Within TASK, an O vacancy near the interface between monoclinic ZrO₂(001) and amorphous SiO₂, ZrO₂ on top (site bonded to 3 Zr atoms, 1.5 Å on the monoclinic ZrO₂ side of interface 1) (remark: one site in one model; includes a wider rearrangement of the stack; the same calculation in HSE06 missed its lab check) is found to have a (+2/+1) charge transition level above the VBM of monoclinic ZrO₂ of 2.80 eV.